crystal; space group; case; measured; functional; remark; result
ZnMgSiO4; I2_12_12_1; -; -; MACE-MPA-0+D3(BJ) (machine-learned potential); -; V/N 11.5 Å³/atom
L10 GaMn(110) surface; -; 5.6 Å film; -; SevenNet-0 (machine-learned potential); -; γ_surf 1.30 J/m^2
beta-beryllia; -; -; BeO (P63mc): band gap = 10.6 eV; r²SCAN+rVV10; -; "calculated widest gap in the density of states around EF 7.976 eV; calculated E_LUMO − E_HOMO 7.976 eV"
NiTiGe2; -; thin film exposing the (110) face, about 10 Å thick (on the ordered crystal's own axes), with Co for the outermost Ni; -; PBE; -; electronic DOS in a window of about ±0.2 eV centered on the Fermi energy 0.750 states/eV per atom
ordered Mg0.25Cd0.5Zn0.25O; P3m1; point defect In_Cd (site 1 of 2), 1 in 8; -; LDA; doubtful: it includes the strain energy of another functional's geometry; substitutional energy -0.87 eV
Ni2PdPtSi4; Pm; -; -; LDA (VWN); -; electronic DOS in a window of about ±0.4 eV centered on the Fermi energy 0.256 states/eV per atom
theta-Al2O3; C2/m; (110) surface, 11.4 Å film; bulk Al2O3 (θ, C2/m): band gap = 7.4 eV; PBE; -; calculated band-gap energy 3.26 eV
ordered W0.5Mo0.5Te2; Cm; 2D form, 1 layer; -; rVV10; -; IP 4.92 eV
Pt3NiSi4; Pm; -; -; LDA; doubtful: it includes the strain energy of another functional's geometry; enthalpy of formation -0.70 eV/atom
MoNbN2; Pmm2; neutral point defect N_i, 32-atom cell; -; PW91; -; electronic DOS in a window of about ±0.4 eV centered on the Fermi energy 0.358 states/eV per atom
ordered GeS0.2Se0.4Te0.4(010) surface; Cm; 8.0 Å film; -; LDA; doubtful: it includes the strain energy of another functional's geometry; γ_surf 0.39 J/m^2
NbRuO4; Cmmm; -; -; PBEsol; -; electronic DOS in a window of about ±0.4 eV centered on the Fermi energy 0.654 states/eV per atom
ordered Si2.5Ge1.5C; Cm; point defect Sb_Ge (site 2 of 3), 1 in 9; -; r²SCAN; -; "a-axis lattice constant 11.72 angstrom; cell length b 3.610 angstrom; length of lattice vector c 8.895 angstrom; ⟨d⟩ from the doped site to its 4 NNs 2.494 angstrom; atomic volume change ΔΩ/Ω0 1.629 %"
ordered Mg0.25Cd0.25Zn0.5S(11-20) surface; P3m1; 9.9 Å film; -; PBE; -; calculated band-gap energy 2.24 eV
CdBe3S2Te2(11-20) surface; R3m; 3.9 Å film; -; PBE; -; γ_surf 0.19 J/m^2
CuLiS2(100) surface; Pnnm; 8.8 Å film; -; PBEsol; -; calculated minimum direct band gap 0.941 eV
NiSbTe4; P2/m; neutral point defect H_i, 24-atom cell; -; PBE; -; max. displacement of host atoms 0.658 angstrom
ordered Cd0.4Zn0.6O; Imm2; -; -; MACE-MPA-0 (machine-learned potential); -; enthalpy of formation -1.38 eV/atom
zinc-blende GaN; F-43m; (110) surface, 11.1 Å film; -; PBE; doubtful: it includes the strain energy of another functional's geometry; γ_surf 1.90 J/m^2
Heusler FeCo2Ge; Fm-3m; (110) surface, 8.1 Å film; -; PBEsol; doubtful: it includes the strain energy of another functional's geometry; γ_surf 1.94 J/m^2
germanium; Cmcm; -; -; LDA; -; calculated band-gap energy 0.00 eV
ordered Sn0.5Ge2Si0.5N4; C2/m; neutral point defect Sn_Ge (4-fold site), 28-atom cell, from the pure elements; -; LDA; doubtful: it includes the strain energy of another functional's geometry; formation enthalpy 0.71 eV
H2ZnO2; P-3m1; -; -; PBE+D4; -; calculated band-gap energy 2.45 eV
ordered Ga0.5Al1.5O3; R3; neutral point defect V_O (site 1 of 2), 40-atom cell, from the pure elements; -; MACE-MPA-0 (machine-learned potential); -; formation enthalpy 6.21 eV
InTi4C2Sb; P-6m2; neutral point defect V_Ti (site 2 of 2), 32-atom cell, from the pure elements; -; SevenNet-0 (machine-learned potential); -; formation enthalpy 3.74 eV
ordered Cs0.5K1.5SeS2; Cm; -; -; PBEsol; -; enthalpy of formation -0.84 eV/atom
BaSr2Hf3O9; P4/mmm; neutral Sr vacancy, 30-atom cell, from the pure elements; -; LDA; doubtful: it includes the strain energy of another functional's geometry; formation enthalpy 9.52 eV
TaWSi4; C2/m; Zr substituting for Ta, 1 in 6; -; PBE; -; electronic DOS in a window of about ±0.4 eV centered on the Fermi energy 0.255 states/eV per atom
wurtzite ZnTe; P63mc; Ga substituting for Zn, 1 in 18; -; PBEsol; doubtful; "M_tot per cell 0.242 Bohr magnetons; maximum local spin moment 0.050 Bohr magnetons"
ordered Sn0.25Si0.75O2; P2/m; -; -; PBE; -; V/N 9.1 Å³/atom
ordered Ga1.5Al0.5O3; R3; point defect Hg_Ga (site 3 of 3), 1 in 12; -; MACE-MPA-0 (machine-learned potential); -; substitutional energy 5.81 eV
Mo2WTaSi8; Pmmm; -; -; r²SCAN; -; electronic DOS in a window of about ±0.4 eV centered on the Fermi energy 0.200 states/eV per atom